First-principles data

At the r²SCAN level, Ir4Ni in R-3m (-1% biaxial strain in the (0001) plane) shows a volume of 13 Å³ per atom.